Computed values

TaAlKO3F3 (I212121) was studied in DFT-r2SCAN, where its magnetic moment equals 0.00 μB/atom.